{"formula": "tetragonal (P42/nmc) HfO2 with La on 6.25% of the cation sites, Y on 6.25% of the cation sites and compensating vacancies on 3.12% of the O sites", "case": "stress-free, one quasi-random Hf28La2Y2O62 cell", "xc": "r2SCAN+rVV10", "remark": "this method missed its lab check; the tetragonal cell is distorted, and is tetragonal only on average", "mean static k value at fixed strain": 34.1, "smallest principal value of ε_r^S (static)": 21.9, "intermediate principal component of the static permittivity tensor (clamped)": 36.4, "maximum principal value of the clamped static dielectric tensor (constant strain)": 44.0}
{"formula": "tetragonal (P42/nmc) phase of ZrO2 doped with Zn on 3.12% of cation sites, with 1.56% of the O sites vacant for charge compensation", "case": "epitaxially strained to the (001) plane of the polar phase at 0% biaxial strain, in its own lowest-energy orientation, single Zr31ZnO63 SQS", "xc": "PBEsol", "remark": "the same calculation in r2SCAN+rVV10 missed its lab check", "mean static k value at fixed strain": 54.0, "clamped out-of-plane static dielectric constant with the c axis lying in the film plane": 71.9, "smallest principal value of ε_r^S (static)": 19.9, "intermediate principal component of the static permittivity tensor (clamped)": 69.9, "maximum principal value of the clamped static dielectric tensor (constant strain)": 72.3}